* Ba3SrFe2Se9 (space group P3m1), at 1.5 GPa: DFT (r2SCAN) (remark: not the ground state) electronic DOS in a window of about ±0.4 eV centered on the Fermi energy 0.481 states/eV per atom, largest on-site spin moment 3.429 Bohr magnetons, spin polarisation near the Fermi level -0.26 %
* PdPt6Au2In3 (space group P3m1, No. 156): DFT-PBEsol electronic DOS in a window of about ±0.4 eV centered on the Fermi energy 0.433 states/eV per atom
* BaSr2RuSb2O6 (space group P3m1, No. 156), +3% biaxial strain in the (0001) plane, other dimensions held: DFT-PBEsol electronic DOS in a window of about ±0.4 eV centered on the Fermi energy 0.406 states/eV per atom, strain energy 18.20 meV/atom, avg. in-plane stress (+ = tension) 5.938 GPa
* Mg8Ag6AlIn (space group I4/mmm): TM electronic DOS in a window of about ±0.4 eV centered on the Fermi energy 0.302 states/eV per atom
* CoAu7 (space group I4/mmm, No. 139): BEEF-vdW electronic DOS in a window of about ±0.4 eV centered on the Fermi energy 0.515 states/eV per atom, largest on-site spin moment 1.866 Bohr magnetons
* TiMo3Se6Te2 (space group Imm2, No. 44), at 4 GPa: r2SCAN+rVV10 electronic DOS in a window of about ±0.4 eV centered on the Fermi energy 0.382 states/eV per atom
* Y4Ir7Ge6 (space group Im-3m, No. 229): hybrid DFT (HSE06) electronic DOS in a window of about ±0.4 eV centered on the Fermi energy 0.283 states/eV per atom
* V11Fe (space group Immm, No. 71): AM05 electronic DOS in a window of about ±0.4 eV centered on the Fermi energy 1.367 states/eV per atom